DFT results

Q: What does r²SCAN+rVV10 give for polar orthorhombic (Pca21) HfO2 with Ba on 6.25% of the cation sites and compensating vacancies on 3.12% of the O sites (clamped to the polar phase's (001) plane at -2% biaxial strain, in its own lowest orientation, one quasi-random Hf30Ba2O62 cell)?
A: The effective coordination number of Ba is 6.7, the mean bond length around Ba is 2.604 angstrom, the effective coordination number of Hf is 6.5, the mean bond length around Hf is 2.123 angstrom, the effective coordination number of O is 3.2 and the mean bond length around O is 2.124 angstrom.